DFT results

When a free-standing 1.1 nm thick (100) film of CuAl2 [I4/mcm] (11 atomic layers, both faces Al-terminated and cut 1.09 Å above the next Al layer, with 3.5 O atoms/nm² adsorbed in an ordered layer on the top face, 300 K, current along [010]) is calculated with PBEsol on rescaled r²SCAN geometries (remark: not checked against measurements; partly reconstructed from the ideal cut), the ballistic conductance per width is 7.03 G₀/nm, the ballistic conductance per cross-sectional area is 0.494 ×10¹⁵ S/m², the ratio to the bulk's ballistic conductance per area is 0.518, the ratio to the bulk's conductivity (at the same constant relaxation time) is 0.352 and the ratio to the clean film's ballistic conductance (along the same crystal direction) is 0.553. When a freestanding 3.12 nm thick membrane with (001) surface orientation, made of WSi2 [I4/mmm] ([010] transport at 300 K, 24 atomic layers, two Si-terminated surfaces with an as-cut outer Si–W interlayer distance of 1.29 Å) is calculated with PBEsol + non-self-consistent spin-orbit coupling on rescaled r²SCAN geometries (remark: not checked against measurements), the ballistic conductance per width (Fermi level shifted by -0.2 eV) is 11.1 G₀/nm, the ballistic conductance per width (Fermi level shifted by -0.1 eV) is 8.14 G₀/nm, the ballistic conductance per width (Fermi level shifted by +0.1 eV) is 9.35 G₀/nm and the ballistic conductance per width (Fermi level shifted by +0.2 eV) is 10.7 G₀/nm. When a freestanding 0.63 nm thick membrane with (01-12) surface orientation, made of Pt2Al3 [P-3m1] (9-atomic-layer film with current flowing along [01-1-1] at 300 K) is calculated with PBEsol + non-self-consistent spin-orbit coupling on rescaled r²SCAN geometries (remark: not checked against measurements), the ballistic conductance per width is 2.84 G₀/nm, the ballistic conductance per cross-sectional area is 0.348 ×10¹⁵ S/m², the ratio to the bulk's ballistic conductance per area is 0.815 and the ratio to the bulk's conductivity (at the same constant relaxation time) is 0.357. When a freestanding 0.7 nm thick membrane with (001) surface orientation, made of Pt2Si [I4/mmm] (5-atomic-layer slab, Si termination on both surfaces, 300 K, current ∥ [010]) is calculated with PBEsol + non-self-consistent spin-orbit coupling on rescaled r²SCAN geometries (remark: not checked against measurements), the ballistic conductance per width (Fermi level shifted by -0.2 eV) is 4.44 G₀/nm, the ballistic conductance per width (Fermi level shifted by -0.1 eV) is 5.22 G₀/nm, the ballistic conductance per width (Fermi level shifted by +0.1 eV) is 5.31 G₀/nm and the ballistic conductance per width (Fermi level shifted by +0.2 eV) is 5.27 G₀/nm. When a free-standing 1.13 nm thick (10-11) film of NbSi2 [P6222] (29 atomic layers, both faces Si-terminated and cut 0.67 Å above the next Si layer, 300 K, current along [11-2-3]) is calculated with PBEsol + non-self-consistent spin-orbit coupling on rescaled r²SCAN geometries (remark: not checked against measurements; partly reconstructed from the ideal cut), the ballistic conductance per width (Fermi level shifted by -0.2 eV) is 3.04 G₀/nm, the ballistic conductance per width (Fermi level shifted by -0.1 eV) is 3.12 G₀/nm, the ballistic conductance per width (Fermi level shifted by +0.1 eV) is 3.88 G₀/nm and the ballistic conductance per width (Fermi level shifted by +0.2 eV) is 3.34 G₀/nm. When a freestanding 1.24 nm thick membrane with (100) surface orientation, made of Nb3Al [Pm-3n] (9-atomic-layer film at 300 K, mixed Al–Nb termination at each surface, current flow along the less conducting <100> direction in the film plane) is calculated with PBEsol on rescaled r²SCAN geometries (remark: not checked against measurements; functionals differ widely on its moments), the ballistic conductance per width is 8.49 G₀/nm, the ballistic conductance per cross-sectional area is 0.537 ×10¹⁵ S/m², the ratio to the bulk's ballistic conductance per area is 0.555 and the ratio to the bulk's conductivity (at the same constant relaxation time) is 0.421. When a freestanding 0.64 nm thick membrane with (110) surface orientation, made of HfN [Fm-3m] (4-atomic-layer film with current flowing along [001] at 300 K) is calculated with r2SCAN (remark: not checked against measurements; magnetic here, unlike the bulk, perhaps spuriously; functionals differ widely on its moments), the ballistic conductance per width (Fermi level shifted by -0.2 eV) is 5.29 G₀/nm, the ballistic conductance per width (Fermi level shifted by -0.1 eV) is 5.50 G₀/nm, the ballistic conductance per width (Fermi level shifted by +0.1 eV) is 6.44 G₀/nm and the ballistic conductance per width (Fermi level shifted by +0.2 eV) is 6.89 G₀/nm. We ran PBEsol on a freestanding 2.94 nm thick membrane with (100) surface orientation, made of Ni [Fm-3m] (17-atomic-layer film with current flowing along [001] at 300 K) (remark: not checked against measurements) and found that its ballistic conductance per width is 62.7 G₀/nm, its ballistic conductance per cross-sectional area is 1.65 ×10¹⁵ S/m², its ratio to the bulk's ballistic conductance per area is 0.851, its ratio to the bulk's conductivity (at the same constant relaxation time) is 0.805 and its share of the ballistic conductance in the majority spin channel is 30 %.